Computed values

When CSi₅ (P-6m2, No. 187) ((0001) biaxial strain, ε = +1%) is calculated with DFT (LDA), the electronic DOS in a window of about ±0.4 eV centered on the Fermi energy is 0.125 states/eV per atom.